Calculated properties

Formula & Case & Theory & Remark & Shortest Si–N bond [Å] & Maximum bond distance r_max(Si–N) [Å] & Si(surface)-C(adsorbate) bond distance [Å] \\
\hline
beta-Si3N4 (0001) (clean surface) & surface Si atom (bonded to 3 N, and to C of the adsorbate; 0.3 Å below the adsorbate-free surface's top heavy atom; one of 2 alike) beside intact adsorbed pyridine, coverage 0.67 per nm² & r²SCAN+rVV10 & the surface is metastable, as it has a lower form & 1.71 & 1.78 & 1.86 \\